Calculated properties

When the etch step (*Si)2(*SiCl)GeCl + HCl(g) → (*Si)2GeCl2 + *SiHCl (HCl breaking the Ge-Si dimer bond; Ge in place of the reacting Si atom) on Cl-terminated Si(100)-(2×1), one Cl per dimer atom (1.18 nm² cell) is calculated with r²SCAN+rVV10 (remark: not checked against measurements), the adsorption energy before reaction (negative if bound) is -0.18 eV and the reaction energy (from the separated reactants to the product) is 0.27 eV.